Calculated properties

Q: What does HSE06 on r2SCAN+rVV10 geometries give for an isolated slab with 8 metal-atom layers built from bulk P42/nmc Hf₀.₅Zr₀.₅O₂ in the (110) orientation (indexed using lattice parameters 3.6, 3.6 and 5.2 Å, alternating planes of hafnium and zirconium, uptake of 2 H₂O per 26 Å² cell on each face) (remark: not checked against measurements; it may have no barrier to the lower form; only metastable)?
A: The formation energy relative to monoclinic P21/c bulk and gas-phase H₂O at 0 K is 98.0 meV per cation.

Task: estimate the r2SCAN+rVV10 result for a vacuum-separated ZrO₂ (100) slab containing 6 cation layers and constructed from the monoclinic structure (space group P21/c) (surface loading of 1 H₂O for every 28 Å² of each face) (remark: not checked against measurements).
Answer: formation energy relative to monoclinic P21/c bulk and gas-phase H₂O at 0 K 249.3 meV per cation